First-principles data

formula, symmetry, method, remark, energy of formation [eV per atom]
Sn6SiGe3, R3m, GGA-PBEsol, -, 0.06
Rb2CsTcO4, I-4, r2SCAN+D3(BJ), -, -1.70
In2AlGaNSb3, Pmm2, LDA, -, 0.01
CuGaSrZn, R3m, r2SCAN+rVV10, doubtful: it includes the strain energy of another functional's geometry, -0.28